First-principles data

At the HSE06 hybrid DFT level, the (001) surface of orthorhombic Zr$_3$As$_2$ (space group Pnma, orthorhombic) (10.1 Å film) shows a WF of 3.9 eV.
According to DFT (PBEsol), the (100) surface of tetragonal Rh$_2$ThB$_2$C (space group I4/mmm, tetragonal) (3.8 Å film) has a WF of 4.3 eV.
At the DFT (PBEsol) level, the (110) surface of tetragonal Zn$_5$Pd$_4$Hf (space group P4/mmm, tetragonal) (8.7 Å film) shows a WF of 4.6 eV.
According to DFT-LDA, the (010) surface of HfMoSb4 (space group Cm) (9.0 Å film) has a WF of 4.6 eV.